Calculated properties

Compound & Space group & Case & Method & Remark & Result \\
\hline
gas-phase dissociation SnH(NMe2)2 → SnH(NMe2) + NMe2 & - & - & B2GP-PLYP-D3(BJ)//ωB97X-D3(BJ) & not checked against measurements & bond dissociation energy (BDE) at 0 K 0.97 eV \\
bond-breaking step that turns adsorbed Sc(C2H5)Cl2 into adsorbed Sc(C2H4)Cl2 plus hydrogen adatom on Al/Sc-terminated Al3Sc(111) & - & - & RPBE//rev-vdW-DF2 & this method puts whole depositions too far uphill & reaction energy E_rxn, non-interacting separate adsorbates 0.34 eV \\
a regular Si-Si bond with added NH near the interface of Si4O5N2 on Si(001) & - & 1.0 Å into the Si from interface 1 & r2SCAN meta-GGA & one site in one model; this method missed its lab check & r(N-H) at charge 0 1.018 Å; N-H stretch harmonic vibrational frequency in the 0 charge state 3467 cm^-1; fundamental N-H stretch frequency (anharmonic), charge state 0 3319 cm^-1; harmonic N–deuterium stretch wavenumber, q = 0 2533 cm^-1; anharmonic N-D stretch wavenumber at charge state 0 2454 cm^-1 \\
In1 P1 & - & Ru at the In position, charge +1, no free-carrier scattering, 1e20 defects/cm³ & PBEsol (partly with r2SCAN force constants) + T-matrix and Boltzmann transport & the same calculation in r2SCAN missed its lab check on dopants that give free carriers; the defect's scattering is probably a little low; from a small supercell, whose images affect the defect strongly & κ_lat at 300 K with the defect modeled as a pure force-constant perturbation 28.2 W/mK \\
m-ZrO2 & - & O interstitial, in its lowest form at each charge & DD-r2SCAN & not checked against measurements & minimum principal component of the elastic dipole tensor, charge state -2, Fermi level at the valence band maximum (positive for expansion) -0.6 eV; intermediate principal component of the defect elastic dipole in charge state -2, Fermi energy at the valence-band maximum, positive for a defect that expands the host 0.3 eV; maximum eigenvalue of the elastic dipole tensor P_ij for q = -2 and E_F = E_VBM (positive = expansive) 11.4 eV \\
bare (110) face of NiAl & - & surface Al atom (bonded to 6 Ni and 2 Al, and to N of the adsorbate; 0.4 Å above the adsorbate-free surface's top heavy atom; one of 2 alike) beside intact adsorbed Zr(NMe2)4, coverage 1.08 per nm² & r2SCAN ΔSCF on r2SCAN+rVV10 geometries & its lab check passed, but had no case like this & Al 2p3/2 core-level shift with respect to the substrate line 0.19 eV; initial-state Al 2p3/2 chemical shift referenced to the substrate signal 0.24 eV; Al 2p3/2 XPS shift due to final-state effects, measured from the substrate's own peak -0.05 eV \\
interstitial O in non-crystalline In-Ga oxide of metal ratio In:Ga = 1:1 & - & at a site where it rests at charge 0 as a peroxide ion, with O bonded to Ga at 1.90 Å, In at 2.18 Å, In at 2.53 Å, and O bonded to In at 2.13 Å, In at 2.43 Å & HSE06 (relaxed in HSE06) & a learned potential made the glass; not checked against measurements, and a related check on crystals missed; one site in one model & (0/1−) CTL below the CBM 0.77 eV; (1−/2−) CTL below the CBM 1.21 eV; (0/2−) CTL above the VBM 1.64 eV; acceptor ionization energy (0/1−) 1.86 eV; (1−/2−) CTL above the VBM 1.42 eV \\
orthorhombic Ni2Si & - & r2SCAN structure, axes b < a < c & LAK & - & ⟨v_F⟩ 4.52 ×10⁵ m/s \\
bare Cu(111) & - & RuO4 adsorbed on a full inhibitor layer of aniline (bound by aniline → C6H6N* + ½ H2; 5.4 per nm²), less one molecule per cell,, 1.48 nm² cell & transition-state theory on rev-vdW-DF2//r2SCAN+rVV10 & not checked against measurements; it binds more strongly between the inhibitors; the adsorbed precursor is ionized, so this holds only at about one per cell; with estimated vibrations & Arrhenius activation energy of molecular desorption at 250 °C 0.42 eV; log10[k_des,mol (s⁻¹)] at 150 °C 10.4; log10[k_des,mol (s⁻¹)] at 250 °C 11.4; log10[k_des,mol (s⁻¹)] at 350 °C 12.0 \\
monoclinic HfO2 & P21/c & Ni interstitial, charge +1, spin 1/2, about Ci symmetry, nucleus: Hf with 7 O at 2.08 to 2.24 Å and 1 Ni at 2.48 Å, 2.48 Å from the atom with the most spin, mean of 2 alike & DD-PBE0 on HSE06 geometries & hardly checked against measurements for such a metal; the isotropic part lacks core polarization & isotropic hyperfine coupling constant of ¹⁷⁷Hf -8.59 MHz; dipolar ¹⁷⁷Hf hyperfine coupling constant T (A∥ = a_iso + 2T) -0.66 MHz \\
reaction MoO2Cl2(g) + 4 BH3(g) → Mo(s) + 2 BH2Cl(g) + 2 BH2OH(g) + H2(g) & - & - & ωB97M(2) with measured sublimation enthalpies & the same calculation in ωB97M-V missed its lab check & heat of reaction at 298 K (ΔH) -4.74 eV \\
Al(N(CH3)2)(Me-amd)* → Al(N(CH3)2)* + Me-amd* on the Al/Co-terminated CoAl(110) surface & - & Me-amd: N,N'-dimethylacetamidinate & harmonic transition-state theory on rev-vdW-DF2 & this method missed its lab check on barriers & log10 of the forward rate constant in s⁻¹ at 200 °C 5.9; log10 of the forward rate constant in s⁻¹ at 300 °C 6.9; log10 of the forward rate constant in s⁻¹ at 400 °C 7.7; log10 of the backward rate constant in site⁻¹ s⁻¹ at 300 °C and unit coverages 8.7 \\
gas-phase reaction TiMe(NMe2)3 → TiMe(NMe2)2 + NMe2 & - & - & a collision-limit estimate on PBE0-D3(BJ) & not checked against measurements & log10 of the upper limit to the high-pressure-limit rate constant (s⁻¹) at 200 °C -14.9; log10 of the upper limit to the high-pressure-limit rate constant (s⁻¹) at 300 °C -8.7; log10 of the upper limit to the high-pressure-limit rate constant (s⁻¹) at 400 °C -4.3 \\
amorphous In-Zn oxide (In:Zn = 5:1) & - & O atom (bonded to 3 In and 1 Zn at 2.10 to 2.21 Å), defect-free, quenched sample 2 & LAK on r2SCAN geometries & such values missed their lab check; a learned potential made the glass & oxygen-17 quadrupolar coupling C_Q -1.04 MHz \\
the gas-phase dissociative ionization e⁻ + SiMe2(NH2)2 → SiMe2(NH2)⁺ + NH2 + 2 e⁻ & - & - & CCSD(T)//ωB97X-D3(BJ) & not checked against measurements & thermodynamic energy threshold E_thr at 0 K 10.40 eV \\
Ga1 In1 O4 Zn1 & P2/m & Al at the Ga position, Ga and Zn ordered in rows, charge 0, Cs symmetry, local vibrational mode: the only one, mainly a stretch of O-Al & RPBE at r2SCAN's lattice & its lab check passed, but had no case like this; may lie within the host's longitudinal optical band & vibrational frequency in the harmonic approximation 713 cm^-1 \\
amorphous oxide with a metal composition of In:Ga:Zn = 2:1:1 & - & O atom (bonded to 1 In, 1 Ga and 1 Zn at 1.83 to 2.12 Å), defect-free, quenched sample 5 & r2SCAN with semicore states & such values missed their lab check; a learned potential made the glass & oxygen-17 quadrupolar coupling C_Q 4.18 MHz \\
gaseous Sn(NMe2)⁺ & - & singlet, cation of: (dimethylamido)tin & ωB97X-D3(BJ) & - & Hirshfeld charge q(Sn) 0.88 e; net Hirshfeld charge on the dimethylamide ligand 0.11 e \\
B1 N1 & F-43m & Cr at the B position, in its lowest form at each charge & HSE06 hybrid DFT & not checked against measurements & minimum principal component of the elastic dipole tensor, charge state -1, Fermi level at the valence band maximum (positive for expansion) 25.5 eV; intermediate principal component of the defect elastic dipole in charge state -1, Fermi energy at the valence-band maximum, positive for a defect that expands the host 31.7 eV; maximum eigenvalue of the elastic dipole tensor P_ij for q = -1 and E_F = E_VBM (positive = expansive) 31.7 eV \\
ion-pair production in the gas phase (e + TaF5(OH2) → H2O⁺ + TaF5⁻ + e) & - & - & ωB97M-V//ωB97X-D3(BJ) & not checked against measurements & thermodynamic energy threshold E_thr at 0 K 12.20 eV \\
TiHBr3* + H* -> TiBr3* + H2* step on the Al-terminated Al3Ti(110) slab & - & - & harmonic transition-state theory on RPBE//rev-vdW-DF2 & the program warned about an electronic state; the saddle is only one stage's, and another may be higher; DFT didn't follow the whole path & log10 of the backward rate constant in site⁻¹ s⁻¹ at 300 °C and unit coverages 5.3 \\
cyclopentadiene adsorbed on Ru(10-11) & - & - & RPBE//rev-vdW-DF2 & the same calculation in rev-vdW-DF2 missed its lab check on binding energies; some starts fell apart, so it may be short-lived & harmonic free energy of adsorption at 10 Pa and 200 °C 0.25 eV; harmonic free energy of adsorption at 10 Pa and 300 °C 0.53 eV; harmonic free energy of adsorption at 10 Pa and 400 °C 0.82 eV \\
the reaction CH2NH2* → CH2* + NH2* on Si-terminated C54-TiSi2(111) & - & - & optB88-vdW//rev-vdW-DF2 & the same calculation in rev-vdW-DF2 missed its lab check & reaction barrier measured from the adsorbed reactant 1.19 eV \\
CoO (100) surface, no adsorbates & - & reaction Co(hfac)2* + 2 H* (on O) → Co vacancy holding 2 H + Co(hfac)2(g) at a top Co atom (originally bonded to 5 O), 1.42 nm² cell & RPBE//r2SCAN+rVV10 & not checked against measurements; a structure isn't fully relaxed; another spin state is close in energy; crowded by its periodic images & etch product desorption energy -0.92 eV \\